Simulation summary

PBE0@PBE run on cubic GaN, (110)-oriented surface, 11.3 Å thick finished: computed band gap = 3.27 eV; vs measured: bulk GaN (zincblende, F-43m): band gap 3.3 eV (0 K, direct)
LDA run on cubic CsRbScInF6 (F-43m, no. 216) finished: hole mass (harmonic mean over directions) = 1.211 m_e
r2SCAN run on Ba3GaN3, (0001) film, about 8 Å thick (on the ordered crystal's own axes), with Al for the outermost Ga finished: computed smallest direct gap = 1.027 eV
LDA run on Zn2SSe (Cm), (010) surface, 9.7 Å film (remark: doubtful: it includes the strain energy of another functional's geometry) finished: surface energy = 0.60 J/m2
SevenNet-l3i5 (machine-learned potential) run on chalcopyrite AgInSe2 (I-42d, no. 122), neutral vacant silver site, 32-atom cell, μi = μi(pure element) finished: formation energy = 0.65 eV
LDA run on rhombohedral As3P (R-3m, no. 166), (10-11)-oriented surface, 16.2 Å thick (remark: doubtful: it includes the strain energy of another functional's geometry) finished: surface energy = 0.42 J/m2
WC run on trigonal C2Si (P3m1, no. 156), (11-20)-oriented surface, 4.4 Å thick (remark: doubtful: it includes the strain energy of another functional's geometry) finished: surface energy = 2.38 J/m2
r2SCAN run on monoclinic Co2NiSi6 (C2/m, no. 12), neutral vacant cobalt site, 36-atom cell, μi = μi(pure element) finished: formation energy = 2.61 eV
r²SCAN+D3(BJ)-ATM run on CdI2-type H2ZnO2, isolated sheet, thickness of 2 layers finished: electron affinity = 1.02 eV
PBE run on orthorhombic AgBiS (Pnma, no. 62), (010)-oriented surface, 8.8 Å thick finished: computed band gap = 0.00 eV
r2SCAN run on tetragonal CoNi2S4 (I41/amd, no. 141), neutral native cobalt interstitial, calculated in a cell of 28 atoms finished: density of states within about 0.4 eV of the Fermi level = 0.472 states/eV per atom
PBEsol run on tetragonal LaFeSi (P4/nmm, no. 129), (100)-oriented surface, 4.0 Å thick finished: net magnetic moment = 0.31 μB/atom
PET-OMat-S (machine-learned potential) run on PtAl (P4/mmm), (110) surface, 13.7 Å film finished: surface energy = 0.80 J/m2
PBE+D3(BJ) run on trigonal ordered PtS0.75Se1.25 (P3m1, no. 156), neutral vacant selenium site (site 2 of 5), calculated in a cell of 36 atoms finished: mean outward shift of the defect site's first shell of neighbours = -0.013 Å, largest shift of a host atom = 0.074 Å
rVV10 run on 3R-MoSe2 (R3m), sheet, 2 layers (remark: doubtful) finished: ionization energy = 5.25 eV
r2SCAN run on wurtzite AlAs (P63mc), Ge substituting for Al, 5.56% Ge finished: lattice constant a = 4.018 Å, lattice constant c = 6.577 Å, mean distance from the doped site to its 4 nearest neighbours = 2.529 Å, change in volume per atom = 0.512 %